Calculated properties

Within DFT-PBEsol, molybdenum in Im$\bar{3}$m, cubic (under a constant hydrostatic pressure of 8 GPa, in tension along [111], other stresses relaxed, stress and strain counted from the hydrostatic state) (remark: not checked against measurements) is found to have an ideal tensile strength σ$_{ideal}$ at the first Cauchy stress maximum of 35.4 GPa and an engineering strain at the peak of the tensile stress–strain curve of 22.5 %.